Computed values

[DFT (PBE)] PbTiBa₂O₆ [P4/mmm]: cell volume per atom = 14.8 Å^3/atom
[DFT (PBEsol)] TiWO5 [Amm2], +2.25% shear strain between [100] and [010]: N(E) within ~0.2 eV of EF = 0.087 states/eV per atom, E_strain = 1.325 meV atom⁻¹, shear stress = 1.452 GPa
[GFN1-xTB (tight binding)] Ge₁₁C [Cm]: N(E) within ~0.4 eV of EF = 0.112 states/eV per atom
[PBE+D3] Sn₂Ge₃SiN₈ [C2], (001) biaxial strain, ε = +3.6% (remark: doubtful): harmonic average of the effective mass of holes over crystal directions = 1.560 m_0